Task: estimate the HSE06 hybrid DFT result for GeNbNi (Pnma) (remark: doubtful: it includes the strain energy of another functional's geometry).
Answer: formation energy -0.58 eV/atom